Calculated properties

formula & symmetry & method & remark & result \\
\hline
Cl₅CrK₂O & Cm, No. 8 & rev-vdW-DF2+U & doubtful & hole conductivity effective mass (directional harmonic mean) 2.870 m0 \\
AlAs₂Ga₂In₃P₄ & C2, No. 5 & HSE & - & mass density 4.569 g/cm3; avg. NN distance rNN 2.443 angstrom; unit-cell parameter a 5.739 angstrom; unit-cell edge length b 17.32 angstrom; c-axis lattice parameter 5.738 angstrom; conventional unit-cell parameter β 90.20 deg \\